{"formula": "an extra Ar atom in amorphous Ru50Ta50", "case": "in one cell, at the highest saddle of the easiest endless path, with nearby atoms Ru 2.33, Ru 2.45, Ta 2.45, Ta 2.54, Ta 2.71, Ta 3.03 Å away", "xc": "DFT (r2SCAN)", "remark": "a learned potential made the glass", "Bader charge of Ar [e]": -0.33, "rough partial volume of Ar [Å³]": 24.6, "largest displacement of a host atom (one of Ru) [Å]": 0.98}